Simulation summary

1. trigonal InGa2N2As [P3m1, no. 156], neutral antisite In on the As sublattice (In_As), 24-atom supercell: optB88-vdW density of states within about 0.4 eV of the Fermi level 0.089 states/eV per atom
2. tetragonal LiZr3 [I4/mmm, no. 139], W-for-Li substitution (W_Li), substitution level 1/8: r2SCAN+SOC density of states within about 0.4 eV of the Fermi level 1.055 states/eV per atom
3. hexagonal CaPt4Al6 [P-6m2, no. 187]: optB88-vdW density of states within about 0.4 eV of the Fermi level 0.372 states/eV per atom
4. hexagonal MoNi3 [P6_3/mmc, no. 194], Co-for-Mo substitution (Co_Mo), substitution level 1/6: AM05 density of states within about 0.4 eV of the Fermi level 1.031 states/eV per atom, spin polarisation near the Fermi level -14.12 %, net spin moment of the cell 2.709 μB, largest spin moment on one atom 1.746 μB
5. hexagonal Ti2CAs [P6_3/mmc, no. 194], Al-for-As substitution (Al_As), doped with 25% aluminum: hybrid DFT (HSE06) density of states within about 0.4 eV of the Fermi level 0.412 states/eV per atom
6. tetragonal perovskite PbVO3, N-for-O substitution (N_O) (1-fold site), doped with 8.33% nitrogen: DFT (PBEsol) density of states within about 0.4 eV of the Fermi level 0.419 states/eV per atom, spin polarisation near the Fermi level 73.44 %, net spin moment of the cell 2.951 μB, largest spin moment on one atom 0.894 μB
7. orthorhombic Y3AuZn2Al2Ga [Amm2, no. 38]: DFT (LDA) density of states within about 0.4 eV of the Fermi level 0.503 states/eV per atom
8. hexagonal PdPtSn [P-62m, no. 189], Ga-for-Pt substitution (Ga_Pt), substitution level 1/9: DFT (r2SCAN) density of states within about 0.4 eV of the Fermi level 0.265 states/eV per atom
9. orthorhombic La2Lu4IrTe2 [Amm2, no. 38]: vdW-DF2 density of states within about 0.4 eV of the Fermi level 0.954 states/eV per atom
10. monoclinic IrRuRh3Pt2 [Cm, no. 8]: hybrid DFT (HSE06) density of states within about 0.4 eV of the Fermi level 0.883 states/eV per atom, energy of mixing from Ru2Rh3Pt2 and Ir2Rh3Pt2 in the C2/m structure -5.936 meV/atom
11. MgNb2Ir3 [P4/mmm], neutral Ir-on-Mg antisite, 24-atom cell: hybrid DFT (HSE06) density of states within about 0.4 eV of the Fermi level 0.724 states/eV per atom
12. A15 Mo3Sn [Pm-3n, no. 223], La-for-Mo substitution (La_Mo), doped with 16.7% lanthanum: HSEsol density of states within about 0.4 eV of the Fermi level 0.530 states/eV per atom
13. TaRh2 [Pnma]: DFT (r2SCAN) density of states within about 0.4 eV of the Fermi level 0.537 states/eV per atom
14. triclinic Pt2Te2Se5S3 [P1, no. 1]: rVV10 density of states within about 0.4 eV of the Fermi level 0.321 states/eV per atom, shear modulus (Hill average) 15.85 GPa, Young's modulus (Hill average) 41.16 GPa, highest zone-centre vibration of the computed cell 260.2 cm⁻¹, energy of mixing from PtTeSe4 and PtTeS4 in the C2/m structure 4.654 meV/atom, Poisson's ratio (Hill average) 0.299
15. Mo2AlC [R3m], Ta substituting for Mo (site 2 of 2), 1 in 14: DFT (r2SCAN) density of states within about 0.4 eV of the Fermi level 0.547 states/eV per atom
16. monoclinic Mg2Zr4In9Pb [Cm, no. 8], intermediate defect pair: optB88-vdW density of states within about 0.4 eV of the Fermi level 0.490 states/eV per atom